Q: What does r2SCAN meta-GGA give for Cd4Zn4S7 (space group F-43m)?
A: The bulk modulus is 60 GPa.